(101)-oriented monoclinic InCdLiSe3 surface (P21, no. 4) by r2SCAN+rVV10 → ionization potential 6.07 eV
rhombohedral CuBa16Ge15Si16 (R3, no. 146) by r2SCAN → bulk modulus 52 GPa
(11-22)-oriented hexagonal La5Ge3 surface (P63/mcm, no. 193) by r2SCAN → work function 2.96 eV
rhombohedral La3Ba5Te8 (R-3m, no. 166) by r2SCAN → shear modulus 22 GPa, Young's modulus 55 GPa
monoclinic Zn3PI2Br (Pm, no. 6) by r2SCAN+rVV10 → bulk modulus 34 GPa
tetragonal In2BeSe4 (I-4, no. 82) by G0W0 with spin-orbit coupling → theoretical band gap 2.46 eV
monoclinic CuCa (P21/m, no. 11) by r2SCAN → density 3.65 g/cm³, energy above competing phases -10 meV/atom, cohesive energy 3.10 eV/atom, states at Fermi level 0.48 per eV per atom [experiment: density 3.53 g/cm³ (β, X-ray diffraction)]
orthorhombic Ag2S3 (Fdd2, no. 43), antimony on the sulfur site by the study of a defect (r2SCAN, against HSE06's band edges) → defect's formation energy in mid-gap, under the growth that favours it 0.52 eV
tetragonal In2CuPS2 (I-4m2, no. 119) by HSE06 → theoretical least direct gap 1.04 eV, theoretical band gap with spin-orbit coupling 1.04 eV, density 4.69 g/cm³, energy above competing phases 15 meV/atom
(101)-oriented triclinic Ba2NbO9P2F surface (P1, no. 1) by r2SCAN → surface energy 0.54 J/m²
monoclinic ordered CuGaSe0.5S1.5 (C2, no. 5) by HSE06 → volume 19.7 Å³ per atom
Ti2CuSi2 (P4/mbm) by r2SCAN → volume 14.2 Å³ per atom
monoclinic AgIr3La6 (Cm, no. 8), neutral missing iridium atom by r2SCAN → change of the net moment by a vacancy 1.82 μB
(001)-oriented tetragonal Ta3Sr4O10 surface (I4/mmm, no. 139) by RPBE → adsorption energy of H by RPBE -0.57 eV
LaAl4 (I4/mmm), (103) surface by r2SCAN → work function 4.02 eV
Lu8Bi7TaO32 (C2) by r2SCANh → energy of formation -2.33 eV per atom
zircon-type hafnium silicate, face: (2 1 3) by r2SCAN, with faces that a learned potential relaxed and DFT didn't → formation energy of a 5 nm particle, from slabs that a learned potential relaxed and DFT didn't -3.305 eV per atom
orthorhombic PdGe2 (Pnnm, no. 58) by r2SCAN → energy of formation -0.18 eV per atom
Dy3Sc2Te7 (C2/m) by r2SCAN → density 6.73 g/cm³, energy above competing phases 53 meV/atom, states at Fermi level 0.25 per eV per atom
orthorhombic Cu4Nd3Ge4 (Immm, no. 71) by r2SCAN → volume 18.8 Å³ per atom
monoclinic cobalt pyroarsenate (Co2As2O7) (P21/c, no. 14), neutral missing oxygen atom, O-rich by r2SCAN+U → defect formation energy 2.26 eV
cubic Sc2MnO4 (Fd-3m, no. 227) by r2SCAN → elongation of the equilibrium shape 1, flatness of the equilibrium shape 1, mean surface energy of the equilibrium shape 1.41 J/m², formation energy of a 5 nm particle -3.149 eV per atom, sphericity of the equilibrium shape 0.93
tetragonal Pd6MgU (P4/mmm, no. 123) by r2SCAN → energy of formation -0.61 eV per atom
rhombohedral FeCuBi2O6 (R3, no. 146) by r2SCAN+U → shear modulus 57 GPa, Young's modulus 148 GPa